DFT results

Formula; Symmetry; System; Method; Result; observed
LuHCl; R-3m; sheet, 2 layers; LDA (VWN); electronic DOS in a window of about ±0.2 eV centered on the Fermi energy 0.145 states/eV per atom; -
Cd1 Cs1 K1 Sn1; Amm2; neutral cesium monovacancy (V_Cs), relative to the pure elements, supercell of 32 atoms; r2SCAN+D3(BJ)-ATM; E_f 1.38 eV; -
Cd2 Hg2 S1 Se3; P3m1; (11-20) surface plane, t_film = 8.6 Å; MACE-MPA-0 (machine-learned potential); surface energy per unit area 0.16 J/m2; -
Ni1 P2 Si1; P3m1; -; r2SCAN+rVV10; electronic DOS in a window of about ±0.4 eV centered on the Fermi energy 0.359 states/eV per atom; -
Cr1 O4 Sn1; I-4m2; -; PBEsol; incompressibility 186 GPa; -
Al1 Co8; I4/mmm; -; EAM (force field); "G_Hill 50.37 GPa; modulus of elasticity (Hill average) 136.2 GPa; c11 242.9 GPa; c12 81.69 GPa; c13 136.4 GPa; c33 185.7 GPa"; -
Gd2 O3; -; (11-20) slab, thickness ≈ 7 Å, Ga substituted for the outermost Gd; PBEsol; "⟨d_NN⟩ 1.919 Å; vertical distance between the top and bottom atoms 5.569 Å; nearest-neighbor distance between a substituted site and the rest of the film 1.815 Å"; -
Hf4Nb2Al3C3; C2/c; -; r2SCAN; formation energy -0.76 eV/atom; -
Au1 Ba2 Se1; Pmmn; (010) surface plane, t_film = 13.1 Å; HSE06; electronic DOS in a window of about ±0.2 eV centered on the Fermi energy 0.561 states/eV per atom; -
Pd5 Sc1 Zn4; P4/mmm; (110) surface plane, t_film = 9.0 Å; AM05; workfunction 3.99 eV; -
Al2 Te3; Cc; -; HSE06; computed bandgap 2.19 eV; Al2 Te3 (phase not stated): band gap 2.5 eV
Co1 Mo5 Nb6; C2/m; neutral antisite cobalt on the niobium sublattice (Co_Nb) (next to 1 Co and 7 Mo), 24-atom supercell; r2SCAN; "electronic DOS in a window of about ±0.4 eV centered on the Fermi energy 0.697 states/eV per atom; degree of spin polarisation around E_F 9.83 %; total spin moment m_s of the cell 4.316 Bohr magnetons; maximum local spin moment 1.894 Bohr magnetons"; -